formula	symmetry	case	functional	result
RbCaAl3Si5O16	P3	-	r2SCAN+rVV10	net spin moment 0.0 μ_B/atom
NiOs2RhTa2 (010) surface	#51	without spin polarization	DFT-PBEsol	surface energy per unit area 2.9 J/m^2
Al16O23	#1	-	DFT-r2SCAN	calculated density 3.56 g cm⁻³; energy above the convex hull of competing phases 61 meV/atom; cohesive energy of the solid 6.34 eV per atom
B2CCa3N6Na2	#134	-	r2SCAN0	enthalpy of formation -1.1 eV per atom